{"formula": "orthorhombic Ta2O5 (tantalum pentoxide)", "sg": "Pmmn, #59", "xc": "MACE-MPA-0 (machine-learned potential)", "total energy with respect to the I4/mmm structure [meV per atom]": -124.1}